First-principles data

[SevenNet-0 (machine-learned potential)] YRh₆Ge₄ (P-6m2) (remark: without LO-TO splitting): highest optical phonon frequency at Γ = 241 cm^-1
[HSE06 hybrid DFT] Y2SnTe4 (Cm), at 1.5 GPa: volume = 33.6 A^3/atom
[DFT (PBEsol)] Ti₈V (I4/mmm): calculated density = 4.965 g/cm3, ⟨d_NN⟩ = 2.700 Å, cell length a = 9.552 Å, c = 3.181 Å, avg. 1NN shell distance (Ti site) = 2.875 Å
[DFT (PBEsol)] caesium lead bromide (P4/mbm): theoretical minimum direct band gap = 1.574 eV
[DFT (PBEsol)] 5H-BaCrO₃, on the lattice of BaVO3: theoretical electronic band gap = 0.00 eV
[HSE06 hybrid DFT] Sc₄PtNi₂Al (R-3m), -1.5% biaxial strain in the (0001) plane, other dimensions held: near-Fermi-level density of states (DOS, window half-width ≈ 0.2 eV) = 0.496 states/eV per atom, energy difference ΔE with respect to the unstrained lattice = 6.559 meV atom⁻¹, mean in-plane stress (negative in compression) = -4.195 GPa
[TASK] TlVBr6 (F-43m): effective mass of electrons = 1.90 mₑ
[DFT (PBEsol)] Ag₂CuAl₂ (I4/mmm): volume = 15.3 A^3/atom
[HSE06+D3(BJ)] copper trifluoride (C2/m), +3% shear strain between [010] and [001]: imaginary refractive index (589 nm) = 0.000
[DFT (PBEsol)] PdNi₂ (P-3m1) (remark: doubtful): near-Fermi-level density of states (DOS, window half-width ≈ 0.2 eV) = 1.678 states/eV per atom, maximum spin magnetic moment on a single atom = 0.720 μ_B, magnetocrystalline anisotropy energy (positive for an easy axis) = 0.097 meV atom⁻¹, magnetocrystalline anisotropy constant K (K > 0 for an easy axis) = 1.291 MJ/m³
[rVV10] C₂Br₃N (Cmc2₁), at 3 GPa: theoretical electronic band gap = 1.85 eV
[PET-OMat-S (machine-learned potential)] KRhF₆ (R-3), +1% biaxial strain in the (10-10) plane: volume = 16.1 A^3/atom
[HISS] Sc₂CoPb (P4/mmm): theoretical electronic band gap = 0.00 eV
[r2SCAN meta-GGA] ordered In₀.₁₂₅Al₀.₈₇₅As₀.₈₇₅P₀.₁₂₅ (Cm): volume = 23.2 A^3/atom
[DFT (PBEsol)] Co₅Cu₃ (R-3m): cell length a = 4.944 Å, c = 12.17 Å, calculated density = 9.382 g/cm3, ⟨d_NN⟩ = 2.472 Å, minimum first-shell distance around Co = 2.472 Å, longest Co–X distance (X = first-shell neighbor) = 2.481 Å
[SevenNet-l3i5 (machine-learned potential)] Sc3Au2In (P4/mmm): enthalpy of formation = -0.69 eV/atom
[HSE06+D3(BJ)] C₆H₂I₂N₂O (P2₁2₁2₁) (remark: doubtful: the result may have an error that comes from the set-up or the analysis): effective mass of electrons = 5.48 mₑ
[r2SCAN meta-GGA] zinc metasilicate (Ibam), +2% uniaxial strain along [001]: theoretical minimum direct band gap = 4.129 eV
[MACE-MPA-0 (machine-learned potential)] Ag12Al5In (P-62m): enthalpy of formation = -0.06 eV/atom
[DFT (PBEsol)] MgVBr₆ (R-3), -3% biaxial strain in the (0001) plane: total magnetic moment per atom = 0.12 Bohr magnetons per atom
[r2SCAN meta-GGA] CrFe₅Al₂ (I4/mmm) (remark: doubtful: it relaxed to a cell whose proportions differ from the given one's by over 8%): total magnetic moment per atom = 1.52 Bohr magnetons per atom
[HISS] Hf2ZrO (Cc): theoretical electronic band gap = 0.00 eV
[r2SCAN+D3(BJ)] Se2S (P21), at 2 GPa: cell length a = 3.888 Å, b-axis lattice constant = 7.864 Å, c = 4.732 Å, calculated density = 4.363 g/cm3, ⟨d_NN⟩ = 2.219 Å, minimum first-shell distance around Se = 2.211 Å
[AM05] Ir₃Co₂ (Cmmm): near-Fermi-level density of states (DOS, window half-width ≈ 0.2 eV) = 1.184 states/eV per atom, degree of spin polarisation around E_F = -3.91 %, maximum spin magnetic moment on a single atom = 1.515 μ_B